Calculated properties

Q: What does ωB97M-V//r2SCAN+rVV10 give for the etch step (*Si)2(*SiH)SiH + H2(g) → (*Si)(*SiH)SiH2 + *SiH (H2 breaking the Si-Si back bond) on Si(100)-(2×1), with one H on each dimer atom (1.18 nm² cell) (remark: not checked against measurements)?
A: The adsorption energy E_ads prior to reaction, with negative values for exothermic adsorption is -0.08 eV and the ΔE_rxn (separated reactants → product) is 0.45 eV.

Task: estimate the optB88-vdW//rev-vdW-DF2 result for CH2CH adsorbed on Ir(111) precovered with 7.8 CH per nm² (1.03 nm² cell) (remark: the same calculation in rev-vdW-DF2 missed its lab check on clean surfaces).
Answer: formation energy ΔEf with respect to gaseous CH4 and H2 1.78 eV

Task: estimate the BEEF-vdW on rev-vdW-DF2 geometries result for an ordered monolayer of the thiol C12H23F3S (R-SH → RS* + H*, R = 12,12,12-trifluorododecyl, H* on a surface anion) on pristine (111) face of Cu2O (2.15 × 10¹⁴ molecules/cm², 2 per cell) (remark: not checked against measurements; a non-stoichiometric surface may be more stable; includes a rearrangement of the surface).
Answer: SAM formation energy per molecule vs the unfunctionalized surface and gas-phase precursor (negative if exothermic) -2.40 eV

Q: What does r²SCAN give for an O atom (bonded to 2 In, 1 Ga and 1 Zn; to 2 In and 1 Ga without the defect; 3.84 Å from the defect) at interstitial H (charge -1; as a hydroxyl; nearest metals Ga at 2.3 Å, In at 2.4 Å, Zn at 2.7 Å, In at 2.7 Å and Zn at 2.8 Å) in amorphous In-Ga-Zn oxide (In:Ga:Zn = 2:1:2) (remark: such values missed their lab check; a learned potential made the glass; it may ionize in a larger cell; metals trap two of the electrons, and in HSE06 such forms are almost never as stable as charge +1; the sign means little, as η is near 1)?
A: The ¹⁷O NMR quadrupolar coupling parameter C_Q is -1.95 MHz and the EFG tensor asymmetry is 0.90.